DFT results

| Crystal | Symmetry | System | Theory | Remark | Result |
|---|---|---|---|---|---|
| Sc2Te3 | P21/m | holes | r2SCAN+SOC | The undoped crystal's own electrons and holes change the coefficient by 10 μV/K or more up to 10¹⁸ per cm³ at 300 K, up to 10¹⁹ at 600 K and up to 10²⁰ at 900 K, and the second set's often at heavier doping and lower temperature too. Those values hang on the gap, and on giving electrons and holes the same relaxation time. r2SCAN usually makes a gap too narrow. HSE06 gives these bands a gap of 0.56 eV | (PF/τ)_max (300 K) 4.5 ×10¹⁰ W/(m K² s); (PF/τ)_max (600 K) 12 ×10¹⁰ W/(m K² s); (PF/τ)_max (900 K) 20 ×10¹⁰ W/(m K² s) |
| Ba2Ag2TeSeF2 | P4mm | - | r²SCAN | - | rms vibrational amplitude of selenium in the c direction at 298 K 0.125 Å; u_rms of Se perpendicular to c at 298 K 0.111 Å; rms vibrational amplitude of fluorine in the c direction at 298 K 0.123 Å; u_rms of F perpendicular to c at 298 K 0.115 Å |
| CuYSeS | P3m1 | - | r²SCAN | - | Y-projected ⟨ωph⟩ 140 1/cm; Cu-projected ⟨ωph⟩ 110 1/cm; Se-projected ⟨ωph⟩ 154 1/cm; S-projected ⟨ωph⟩ 245 1/cm |
| SrSeO4 | P21/c | - | r²SCAN | - | constant-volume specific heat (Cv, 298 K) 0.486 J/g·K |